Simulation summary

We ran HSE06 on a Zr_i center in monoclinic ZrO2 (charge -1, spin 1/2, about C1 symmetry, nucleus: Zr with 7 O at 2.04 to 2.34 Å, 4.19 Å from the atom with the most spin) (remark: hardly checked against measurements for such a metal; the orbital term is left out, and may be large; the isotropic part lacks core polarization) and found that its Zr-91 spin-dipolar hyperfine constant A_dip (A∥ = A_iso + 2A_dip) is 1.65 MHz.
When a La_Hf center in monoclinic HfZrO4 [Pc] (polar orthorhombic phase, Hf and Zr in alternate (001) planes, charge +1, spin 1, about C1 symmetry, nucleus: Zr with 7 O at 2.03 to 2.28 Å, 7.62 Å from the atom with the most spin) is calculated with r²SCAN on HSE06 geometries (remark: a lower, rearranged state exists; the defect's images may have set the spin's place; the isotropic part lacks core polarization; in a test radical the isotropic part was over 25% off the all-electron value), the Zr-91 spin-dipolar hyperfine constant A_dip (A∥ = A_iso + 2A_dip) is -2.89 MHz.